- monoclinic Al1 Ga6 La2 in C2/m, spin-paired calculation: r²SCAN formation energy from the elements -0.54 eV/atom
- orthorhombic S2 Sc2 Se1 in Immm: r²SCAN mass density 3.39 g/cm3, formation energy with respect to competing phases 13 meV per atom, cohesive energy of the solid 5.41 eV/atom